crystal; system; functional; remark; result
C–Mo pair (neutral atoms, isolated); spin treatment: unrestricted, state: lowest found; scalar-relativistic CCSD(T); unlike r2SCAN's; "N↑ − N↓ at 0.7 Å separation 0.00; N↑ − N↓ at 0.9 Å separation 4"
Ar–Ti pair (neutral atoms, isolated); spin treatment: unrestricted, state: lowest found; scalar-relativistic LDA; unlike r2SCAN's; "N↑ − N↓ at 1.1 Å separation 2; N↑ − N↓ at 1.8 Å separation 2; N↑ − N↓ at 2 Å separation 2"
Sc–Ti pair (neutral atoms, isolated); spin treatment: unrestricted, state: lowest found; scalar-relativistic r2SCAN; -; N↑ − N↓ at 1.8 Å separation 1
Cl–K pair (neutral atoms, isolated); spin treatment: unrestricted, state: lowest found; scalar-relativistic Hartree-Fock; unlike r2SCAN's; "N↑ − N↓ at 0.7 Å separation 6; N↑ − N↓ at 1.1 Å separation 2; N↑ − N↓ at 1.5 Å separation 2"
Sc–Au pair (neutral atoms, isolated); spin treatment: unrestricted, state: lowest found; scalar-relativistic PBE0; unlike r2SCAN's; N↑ − N↓ at 0.3 Å separation 0.00
an isolated pair of neutral B and P atoms; lowest electronic state found, spin-unrestricted; scalar-relativistic MP2; unlike r2SCAN's; N↑ − N↓ at 0.07 Å separation 0.00
B–Cu pair (neutral atoms, isolated); spin treatment: unrestricted, state: lowest found; scalar-relativistic PBE0; unlike r2SCAN's; N↑ − N↓ at 1.4 Å separation 0.00
Ca–Te pair (neutral atoms, isolated); spin treatment: unrestricted, state: lowest found; scalar-relativistic MP2; unlike r2SCAN's; "N↑ − N↓ at 0.35 Å separation 0.00; N↑ − N↓ at 1.3 Å separation 0.00; N↑ − N↓ at 1.4 Å separation 0.00"
Kr–In pair (neutral atoms, isolated); spin treatment: unrestricted, state: lowest found; scalar-relativistic r2SCAN; -; "N↑ − N↓ at 2.2 Å separation 1; N↑ − N↓ at 2.4 Å separation 1; N↑ − N↓ at 2.6 Å separation 1; N↑ − N↓ at 2.8 Å separation 1; N↑ − N↓ at 3 Å separation 1; N↑ − N↓ at 3.25 Å separation 1"
He–W pair (neutral atoms, isolated); spin treatment: unrestricted, state: lowest found; scalar-relativistic LDA; unlike r2SCAN's; N↑ − N↓ at 1.6 Å separation 4
an isolated pair of neutral Co and Ba atoms; lowest electronic state found, spin-unrestricted; scalar-relativistic r2SCAN; -; "N↑ − N↓ at 0.8 Å separation 1; N↑ − N↓ at 0.9 Å separation 1; N↑ − N↓ at 1 Å separation 1; N↑ − N↓ at 1.1 Å separation 1; N↑ − N↓ at 1.2 Å separation 1; N↑ − N↓ at 1.3 Å separation 1"
an isolated pair of neutral Cd and Te atoms; lowest electronic state found, spin-unrestricted; scalar-relativistic Hartree-Fock; unlike r2SCAN's; "N↑ − N↓ at 0.4 Å separation 2; N↑ − N↓ at 0.45 Å separation 2; N↑ − N↓ at 0.6 Å separation 4; N↑ − N↓ at 0.9 Å separation 2; N↑ − N↓ at 2.4 Å separation 2; N↑ − N↓ at 2.6 Å separation 2"
an isolated pair of neutral Cl and V atoms; lowest electronic state found, spin-unrestricted; scalar-relativistic LDA; unlike r2SCAN's; "N↑ − N↓ at 0.9 Å separation 2; N↑ − N↓ at 1.1 Å separation 4; N↑ − N↓ at 1.2 Å separation 2; N↑ − N↓ at 1.3 Å separation 2; N↑ − N↓ at 1.4 Å separation 2; N↑ − N↓ at 1.5 Å separation 2"
an isolated pair of neutral N and Cr atoms; lowest electronic state found, spin-unrestricted; scalar-relativistic MP2; unlike r2SCAN's; N↑ − N↓ at 0.7 Å separation 1
Cr–Cs pair (neutral atoms, isolated); spin treatment: unrestricted, state: lowest found; scalar-relativistic r2SCAN; -; "N↑ − N↓ at 1.4 Å separation 3; N↑ − N↓ at 1.5 Å separation 3; N↑ − N↓ at 1.6 Å separation 3; N↑ − N↓ at 1.8 Å separation 5; N↑ − N↓ at 2 Å separation 5; N↑ − N↓ at 2.2 Å separation 5"
an isolated pair of neutral Nb and Ta atoms; lowest electronic state found, spin-unrestricted; scalar-relativistic r2SCAN; -; "N↑ − N↓ at 0.35 Å separation 2; N↑ − N↓ at 0.4 Å separation 2; N↑ − N↓ at 0.45 Å separation 0.00; N↑ − N↓ at 0.5 Å separation 0.00; N↑ − N↓ at 0.6 Å separation 0.00; N↑ − N↓ at 0.7 Å separation 0.00"
an isolated pair of neutral K and Rh atoms; lowest electronic state found, spin-unrestricted; scalar-relativistic ωB97M-V; unlike r2SCAN's; N↑ − N↓ at 0.4 Å separation 0.00
Ti–Kr pair (neutral atoms, isolated); spin treatment: unrestricted, state: lowest found; scalar-relativistic r2SCAN; -; "N↑ − N↓ at 0.6 Å separation 0.00; N↑ − N↓ at 0.7 Å separation 2; N↑ − N↓ at 0.8 Å separation 2; N↑ − N↓ at 0.9 Å separation 2; N↑ − N↓ at 1 Å separation 4; N↑ − N↓ at 1.1 Å separation 6"
Ta–Pt pair (neutral atoms, isolated); spin treatment: unrestricted, state: lowest found; scalar-relativistic LDA; unlike r2SCAN's; N↑ − N↓ at 1.4 Å separation 1
I–Ta pair (neutral atoms, isolated); spin treatment: unrestricted, state: lowest found; scalar-relativistic CCSD(T); unlike r2SCAN's; "N↑ − N↓ at 1.5 Å separation 2; N↑ − N↓ at 1.6 Å separation 2; N↑ − N↓ at 1.8 Å separation 2; N↑ − N↓ at 2.2 Å separation 2"
Si–Ca pair (neutral atoms, isolated); spin treatment: unrestricted, state: lowest found; scalar-relativistic r2SCAN; -; "N↑ − N↓ at 0.45 Å separation 0.00; N↑ − N↓ at 0.5 Å separation 0.00; N↑ − N↓ at 0.6 Å separation 0.00; N↑ − N↓ at 0.7 Å separation 0.00; N↑ − N↓ at 0.8 Å separation 4; N↑ − N↓ at 0.9 Å separation 4"
Na–Os pair (neutral atoms, isolated); spin treatment: unrestricted, state: lowest found; scalar-relativistic r2SCAN; -; "N↑ − N↓ at 2 Å separation 3; N↑ − N↓ at 2.2 Å separation 3; N↑ − N↓ at 2.4 Å separation 3"
S–Y pair (neutral atoms, isolated); spin treatment: unrestricted, state: lowest found; scalar-relativistic r2SCAN; -; "N↑ − N↓ at 0.5 Å separation 1; N↑ − N↓ at 0.6 Å separation 1; N↑ − N↓ at 0.7 Å separation 1; N↑ − N↓ at 0.8 Å separation 1; N↑ − N↓ at 0.9 Å separation 1; N↑ − N↓ at 1 Å separation 3"
In–La pair (neutral atoms, isolated); spin treatment: unrestricted, state: lowest found; scalar-relativistic r2SCAN; spin-contaminated, so the true ground state's may differ; N↑ − N↓ at 0.6 Å separation 2
Ni (free atom, neutral); lowest-energy UKS solution found; scalar-relativistic r2SCAN; -; net number of unpaired spins 2
an isolated pair of neutral B and Br atoms; lowest electronic state found, spin-unrestricted; scalar-relativistic r2SCAN; -; "N↑ − N↓ at 0.9 Å separation 0.00; N↑ − N↓ at 1 Å separation 0.00; N↑ − N↓ at 1.1 Å separation 0.00; N↑ − N↓ at 1.2 Å separation 0.00; N↑ − N↓ at 1.3 Å separation 0.00; N↑ − N↓ at 1.4 Å separation 0.00"
P–Pt pair (neutral atoms, isolated); spin treatment: unrestricted, state: lowest found; scalar-relativistic r2SCAN; -; "N↑ − N↓ at 1.2 Å separation 1; N↑ − N↓ at 1.3 Å separation 1; N↑ − N↓ at 1.4 Å separation 1; N↑ − N↓ at 1.5 Å separation 1; N↑ − N↓ at 1.6 Å separation 1; N↑ − N↓ at 1.8 Å separation 1"
an isolated pair of neutral Rh and Sb atoms; lowest electronic state found, spin-unrestricted; scalar-relativistic ωB97M-V; unlike r2SCAN's; "N↑ − N↓ at 0.5 Å separation 6; N↑ − N↓ at 0.6 Å separation 2; N↑ − N↓ at 1.5 Å separation 2; N↑ − N↓ at 2.2 Å separation 2"
Nb–Ru pair (neutral atoms, isolated); spin treatment: unrestricted, state: lowest found; scalar-relativistic LDA; unlike r2SCAN's; "N↑ − N↓ at 0.3 Å separation 1; N↑ − N↓ at 0.5 Å separation 1"
Nb–Pd pair (neutral atoms, isolated); spin treatment: unrestricted, state: lowest found; scalar-relativistic r2SCAN; -; "N↑ − N↓ at 0.8 Å separation 3; N↑ − N↓ at 0.9 Å separation 3; N↑ − N↓ at 1 Å separation 3; N↑ − N↓ at 1.1 Å separation 3; N↑ − N↓ at 1.2 Å separation 3; N↑ − N↓ at 1.3 Å separation 3"
Ag–Bi pair (neutral atoms, isolated); spin treatment: unrestricted, state: lowest found; scalar-relativistic r2SCAN; -; "N↑ − N↓ at 0.9 Å separation 0.00; N↑ − N↓ at 1 Å separation 0.00; N↑ − N↓ at 1.1 Å separation 0.00; N↑ − N↓ at 1.2 Å separation 0.00; N↑ − N↓ at 1.3 Å separation 2; N↑ − N↓ at 1.4 Å separation 2"
C–K pair (neutral atoms, isolated); spin treatment: unrestricted, state: lowest found; scalar-relativistic r2SCAN; -; "N↑ − N↓ at 1.4 Å separation 1; N↑ − N↓ at 1.5 Å separation 1; N↑ − N↓ at 1.6 Å separation 1; N↑ − N↓ at 1.8 Å separation 3; N↑ − N↓ at 2 Å separation 3; N↑ − N↓ at 2.2 Å separation 3"